Calculated properties

Formula; Space group; Functional; Average distance between Cu and its 13 nearest neighbours [Å]
CoCuAl2; P21; DFT-PBEsol; 2.648